Computed values

formula; symmetry; case; theory; remark; result
Ta2SiGe; Pmm2; Ta_Si^{0}, 32-atom host supercell; DFT-PBEsol; -; density of states within about 0.4 eV of the Fermi level 0.438 states/eV per atom
InAl3B4As8; Cm; neutral As-on-B antisite (site 2 of 4), 48-atom cell, from the pure elements; DFT-HSE06; doubtful: it includes the strain energy of another functional's geometry; formation energy 0.73 eV